Calculated properties

Ta3Sn intermetallic (space group Pm-3n, No. 223), substitutional nickel impurity at the tantalum site, on 1 of 24 sublattice sites by PBEsol => density of states within about 0.4 eV of the Fermi level 0.837 states/eV per atom